YMnCo in Imma | vdW-DF-C09 | net magnetic moment 0.79 μB per atom
lithium niobate-type FeTiO3 | SCAN | net magnetic moment 0.00 μB per atom
CsRbMnF6 in #216 | PBE0 | net magnetic moment 0.33 μB per atom
NaMn7O7F in #156, [0001] axis strained uniaxially by +1.6% | DFT-PBE (remark: not the ground state) | net magnetic moment 2.19 μB per atom